First-principles data

DFT (PBEsol) predicts that the band of the antisymmetric As-H stretch of AsH2 bonded to Si (one mode per cell) at the reacting site after the step AsH3(g) → AsH2* + H* (at an adatom and the nearest rest atom (bare Si and bare Si)) on clean silicon (111)-2×2 with adatoms (supercell cross-section 1.5 nm²) (remark: the product may have lower forms) has a bond length averaged over the stretching bonds of 1.532 Å.

r²SCAN+rVV10 predicts that the band of the symmetric C-H stretch of CH3 bonded to C (one mode per cell) at the reacting site before the step O-Ru(EtCp)* + N2H4 → O-Ru(NHNH2)* + EtCpH (earlier: Ru(EtCp)(dmpd) binds at O-H and loses dmpd as Hdmpd; dmpd = 2,4-dimethylpentadienyl) on α-cristobalite SiO$_2$(101) with a single-silanol density of 4.9 nm⁻² (supercell cross-section 1.6 nm²) has a bond length averaged over the stretching bonds of 1.093 Å and a longitudinal interatomic force constant (Cartesian IFC) of the bond of 29.8 eV/Å².

r²SCAN+rVV10 predicts that the band of the Ge-N stretch of N bonded to two C and Ge (mixed with the motion of the slab's own bonds; the lower in wavenumber of 2 such; one mode per cell) at the reacting site after the step Hf(NEtMe)4 → Hf(NEtMe)3* + NEtMe* on p(2×2) buckled-dimer reconstruction of clean Ge(100) (supercell cross-section 1.3 nm²) (remark: the product may have lower forms) has a bond length averaged over the stretching bonds of 1.875 Å, a longitudinal interatomic force constant (Cartesian IFC) of the bond of 13.9 eV/Å² and a share of the assigned vibration in the band of 32 %.

DFT (PBEsol) predicts that the band of the O-H stretch of hydrogen-bonded OH bonded to two Al (the lower in wavenumber of 2 such; 2 modes per cell) at the reacting site before the step O-SiMe3* + TiCl4 → O-TiCl3* + SiMe3Cl (earlier: SiMe3(NMe2) binds at O-H and loses NMe2 as HNMe2) on OH-terminated α-Al$_2$O$_3$(0001) with 15.3 bridging OH nm⁻² (supercell cross-section 1.4 nm²) has a bond length averaged over the stretching bonds of 0.988 Å.

r²SCAN+rVV10 predicts that the band of the Si-N stretch of NH2 bonded to Si (2 modes per cell) at the reacting site after the step N-H* + Hf(NMe2)4 → N-Hf(NMe2)3* + HNMe2 on a-Si$_3$N$_4$ with 4.3 NH$_2$ sites/nm² and 4.3 NH sites/nm² (supercell cross-section 1.2 nm²) (remark: one small patch, and a learned potential made the glass; the product may have lower forms) has a bond length averaged over the stretching bonds of 1.723 Å, a longitudinal interatomic force constant (Cartesian IFC) of the bond of 20.7 eV/Å² and a share of the assigned vibration in the band of 77 %.

rev-vdW-DF2 gives the band of the antisymmetric Hf-O stretch of OH bonded to three Hf (mixed with the antisymmetric Hf-O stretch of OH bonded to two Hf; one mode per cell) at the reacting site after the step O-H* + HfCl4 → O-HfCl3* + HCl on hydroxylated monoclinic HfO2(001), with 7.6 bridging OH per nm² (1.1 nm² cell) (remark: the product may have lower forms) a bond length averaged over the stretching bonds of 2.232 Å.

rev-vdW-DF2 gives the band of the symmetric Ru-O stretch of O bonded to C and three Ru (mixed with the motion of the slab's own bonds; skeletal bend at Ru bonded to O and 9 Ru; one mode per cell) at the reacting site before the step OMe* → O* + CH3* (earlier: OMe is adsorbed alone) on clean (0001) surface of ruthenium (supercell cross-section 1.0 nm²) a bond length averaged over the stretching bonds of 2.153 Å.

rev-vdW-DF2 predicts that the band of the antisymmetric N-C stretch of CH3 bonded to N (mixed with the rock of CH3 bonded to N; the 3rd highest in wavenumber of 3 such; 3 modes per cell) at the reacting site after the step Ti(NMe2)4 → Ti(NMe2)3* + NMe2* on clean (111) surface of iridium (supercell cross-section 1.0 nm²) (remark: the product may have lower forms) has a bond length averaged over the stretching bonds of 1.471 Å.